Computed values

Crystal & Symmetry & System & Method & Remark & Result \\
\hline
B$_5$Bi$_2$As$_2$Sb & R3m & -1% biaxial strain in the (0001) plane & MACE-MPA-0 (machine-learned potential) & - & lowest ω$_{opt}$(Γ) (< 0 if imaginary) 41.75 cm⁻¹ \\
LiMg2AlTe4 & I-42m & at 1.5 GPa & r2SCAN & - & lowest ω$_{opt}$(Γ) (< 0 if imaginary) 52.33 cm⁻¹; ⟨ε$_∞$⟩ 5.268; mean long-wavelength refractive index 2.295; linear birefringence (e-ray index minus o-ray index) 0.025 \\
PbTe & P63/mmc & -1.6% uniaxial strain along [11-20] & LDA & doubtful: the smearing may have much effect on the result & lowest ω$_{opt}$(Γ) (< 0 if imaginary) 45.03 cm⁻¹ \\
Ba$_2$Sb$_2$O$_5$ & P2$_1$/c & - & HSE06 & - & lowest ω$_{opt}$(Γ) (< 0 if imaginary) 39.53 cm⁻¹ \\
CuAgZnSiSTe$_3$ & P1 & +1.6% biaxial strain in the (001) plane, other dimensions held & PBEsol & - & lowest ω$_{opt}$(Γ) (< 0 if imaginary) 44.43 cm⁻¹ \\
SrClBr & R-3m & +0.5% biaxial strain in the (11-20) plane & PBEsol & - & lowest ω$_{opt}$(Γ) (< 0 if imaginary) 59.02 cm⁻¹; ⟨ε$_∞$⟩ 3.214; mean long-wavelength refractive index 1.793 \\
ordered In0.2Ga0.2Al0.6P & No. 44 & +1% biaxial strain parallel to (001), zero out-of-plane strain & r2SCAN & - & lowest ω$_{opt}$(Γ) (< 0 if imaginary) 69.42 cm⁻¹; ⟨ε$_∞$⟩ 8.196; mean long-wavelength refractive index 2.863 \\
K$_3$HCl$_2$ & P-3m1 & - & PBEsol & - & lowest ω$_{opt}$(Γ) (< 0 if imaginary) 66.32 cm⁻¹; ⟨ε$_∞$⟩ 2.511; mean long-wavelength refractive index 1.585; linear birefringence (e-ray index minus o-ray index) -0.004 \\
BaPt$_2$Al$_2$ & I4/mmm & - & HSE06 & - & lowest ω$_{opt}$(Γ) (< 0 if imaginary) 82.27 cm⁻¹ \\
ScNiAs & F-43m & - & LDA & - & lowest ω$_{opt}$(Γ) (< 0 if imaginary) 224.2 cm⁻¹ \\
In$_2$Ga$_2$As$_3$Sb & P3m1 & +1.6% uniaxial strain along [1-100] & SG4 & - & lowest ω$_{opt}$(Γ) (< 0 if imaginary) 26.03 cm⁻¹ \\
Lu$_2$PdAg & P4/mmm & - & HSE06 & - & lowest ω$_{opt}$(Γ) (< 0 if imaginary) 66.18 cm⁻¹ \\